Calculated properties

clean Ru(0001) surface, reaction OctPO3H2 → C8H18O3P* + H* (by C-H scission; OctPO3H2 = octylphosphonic acid), 1.57 nm² cell, gas at 10 Pa by transition-state theory on r2SCAN+rVV10 (remark: this method missed its lab check on sticking probabilities; assumes that the H is carried off; crowded by its periodic images; with estimated vibrations) → log10(net TOF / s⁻¹) at 150 °C, without competing reactions 4.3, log10(net TOF / s⁻¹) at 250 °C, without competing reactions 4.2, log10(net TOF / s⁻¹) at 350 °C, without competing reactions 4.2, log10(net TOF / s⁻¹) at 450 °C, without competing reactions 4.1
bare W(110), reaction [C2H5O]* + HfCl4 → Cl* + [C2H5O]HfCl3 at a full inhibitor layer of ethanol (bound by EtOH → C2H5O* + ½ H2; 6.7 per nm²), less one molecule per cell,, 1.48 nm² cell, gas at 10 Pa by transition-state theory on optB88-vdW//r2SCAN+rVV10 (remark: not checked against measurements; from a constrained structure, not a true saddle; the reference layer relaxed to a lower form; the separated products may be too high; the top may be a constrained point on the way into the layer; with estimated vibrations) → log10(net TOF / s⁻¹) at 150 °C, without competing reactions -9.3, log10(net TOF / s⁻¹) at 250 °C, without competing reactions -7.7, log10(net TOF / s⁻¹) at 350 °C, without competing reactions -6.5
a-Si3N4 surface at coverages of 4.3 nm⁻² for F and 4.3 nm⁻² for NH, reaction Ru(tmm)(CO)3 → Ru(tmm)(CO)2* + CO (Ru(tmm)(CO)3 = tricarbonyl(trimethylenemethane)ruthenium), 1.16 nm² cell, gas at 10 Pa by transition-state theory on ωB97M-V//r2SCAN+rVV10 (remark: r2SCAN+rVV10 missed its lab check on sticking probabilities; its edge-sharing tetrahedra may be unusually reactive; one patch of a glass that a learned potential made; the slab has a lower form; with estimated vibrations) → log10(net TOF / s⁻¹) at 150 °C, without competing reactions -17.0, log10(net TOF / s⁻¹) at 250 °C, without competing reactions -13.7, log10(net TOF / s⁻¹) at 350 °C, without competing reactions -11.5, log10(net TOF / s⁻¹) at 450 °C, without competing reactions -9.8
OH-terminated amorphous HfO2 (6.7 OH nm⁻²), reaction [C4H9O3P]H* + Hf(NEtMe)4 → [C4H9O3P]Hf(NEtMe)3* + HNEtMe (Hf(NEtMe)4 = tetrakis(ethylmethylamido)hafnium) at a full inhibitor layer of butylphosphonic acid (bound by BuPO3H2 + OH* → PC4H10O3* + H2O; 3.3 per nm²), less one molecule per cell,, 1.19 nm² cell, gas at 10 Pa by transition-state theory on rev-vdW-DF2//r2SCAN+rVV10 (remark: not checked against measurements; an unconfirmed saddle; one patch of a glass that a learned potential made; other bonds change too; the separated products may be too high; with estimated vibrations) → log10(net TOF / s⁻¹) at 150 °C, without competing reactions 0.2, log10(net TOF / s⁻¹) at 250 °C, without competing reactions -0.9, log10(net TOF / s⁻¹) at 350 °C, without competing reactions -1.6
methylated a-SiO2 representing SiOCH, with surface densities of 2.8 nm⁻² for Si-CH3 and 1.4 nm⁻² for OH, reaction OH* + triazole → C2H2N3* + H2O (triazole = 1,2,4-triazole), 1.45 nm² cell, gas at 10 Pa by transition-state theory on rev-vdW-DF2//r2SCAN+rVV10 (remark: this method missed its lab check on sticking probabilities; one patch of a glass that a learned potential made; the slab may have a lower form) → log10(net TOF / s⁻¹) at 150 °C, without competing reactions -7.9, log10(net TOF / s⁻¹) at 250 °C, without competing reactions -6.6, log10(net TOF / s⁻¹) at 350 °C, without competing reactions -5.7, log10(net TOF / s⁻¹) at 450 °C, without competing reactions -5.0
OH-terminated amorphous Al2O3 (7.2 OH nm⁻²), reaction O-H* + HfCl4 → O-HfCl3* + HCl at a full inhibitor layer of (dimethylamino)trimethylsilane (bound by SiMe3(NMe2) + H* → SiC3H9* + C2H7N; 2.7 per nm²), less one molecule per cell,, 1.11 nm² cell, gas at 10 Pa by transition-state theory on rev-vdW-DF2//r2SCAN+rVV10 (remark: not checked against measurements; one patch of a glass that a learned potential made; the slab has a lower form; with estimated vibrations) → log10(net TOF / s⁻¹) at 150 °C, without competing reactions 2.4, log10(net TOF / s⁻¹) at 250 °C, without competing reactions 3.9, log10(net TOF / s⁻¹) at 350 °C, without competing reactions 3.8
bare TiN(100), reaction [C4H12NSi]* + Zr(NMe2)4 → NMe2* + [C4H12NSi]Zr(NMe2)3* (Zr(NMe2)4 = tetrakis(dimethylamido)zirconium) at a full inhibitor layer of bis(dimethylamino)dimethylsilane (bound by SiMe2(NMe2)2 → SiC4H12N* + C2H6N*; 1.1 per nm²), 1.78 nm² cell, gas at 10 Pa by transition-state theory on optB88-vdW//r2SCAN+rVV10 (remark: not checked against measurements; a higher saddle may lie on the way; from a constrained structure, not a true saddle; other bonds change too; the product can fall back, so it assumes a further step that takes 1 s; with estimated vibrations) → log10(net TOF / s⁻¹) at 150 °C, without competing reactions -31.2, log10(net TOF / s⁻¹) at 250 °C, without competing reactions -26.8, log10(net TOF / s⁻¹) at 350 °C, without competing reactions -24.9
bare Cu(111), reaction [C3H7Cl2Si]* + HfCp(NMe2)3 → NMe2* + [C3H7Cl2Si]Hf(C5H5)(NMe2)2* (HfCp(NMe2)3 = (cyclopentadienyl)tris(dimethylamido)hafnium) at a full inhibitor layer of trichloro(propyl)silane (bound by Si(nPr)Cl3 → SiC3H7Cl2* + Cl*; 2.0 per nm²), 1.48 nm² cell, gas at 10 Pa by transition-state theory on r2SCAN+rVV10 (remark: not checked against measurements; a product has no bond to the surface, and might desorb; an unconfirmed saddle; other bonds change too; the product can fall back, so it assumes a further step that takes 1 s; with estimated vibrations) → log10(net TOF / s⁻¹) at 150 °C, without competing reactions -11.6, log10(net TOF / s⁻¹) at 250 °C, without competing reactions -10.0, log10(net TOF / s⁻¹) at 350 °C, without competing reactions -9.9